First-principles data

We ran PET-OMat-S (machine-learned potential) on the point defect V<sub>Ba</sub><sup>0</sup> in BaSn<sub>3</sub> in No. 194 (supercell size: 24 atoms, chemical potential limit: Sn-rich) and found that its defect formation enthalpy ΔH<sub>f</sub> is 0.6 eV.